Si(100)-(2×1):H, one H per surface dimer atom, reaction Si-H* + Hf(OMe)4 → Si-Hf(OMe)3* + MeOH (ligand exchange on a hydrogen-ended surface), slab model with a 1.18 nm² lateral cell; r2SCAN+rVV10; zero-point correction to the activation barrier (from the adsorbed state) -0.05 eV; zero-point correction to the transition-state energy (relative to the separated reactants) -0.04 eV; zero-point correction to the adsorption energy before reaction 0.01 eV; zero-point correction to the reaction energy (from the separated reactants to the separated products) 0.07 eV